Calculated properties

Task: estimate the HSE06-D3(BJ)//r²SCAN+rVV10 result for the reaction Hf* + 4 F* + 4 CH3OH(g) → Hf vacancy + Hf(OCH3)4(g) + 4 HF(g) at a top Hf atom (originally bonded to 6 F) on glassy HfF₄ (A = 1.39 nm² per surface cell) (remark: r2SCAN+rVV10 missed its lab check on which materials etch; one site of one small amorphous model).
Answer: overall reaction energy per atom removed 4.43 eV